compound	case	functional	remark	core-level Al 2p3/2 binding-energy shift (relative to the substrate's own line) [eV]
hydroxyl-covered (0001) face of alpha-Al2O3 bearing 15.3 bridged OH groups per square nanometre	Al atom (in C4H10Al; bonded to 2 C, and to 2 O of the surface) of the adsorbed product of the step O-H* + AlEt3 → O-AlEt2* + C2H6, coverage 0.73 per nm²	PBEsol ΔSCF on r²SCAN+rVV10 geometries	its lab check passed, but had no case like this; the product may have lower forms	-0.34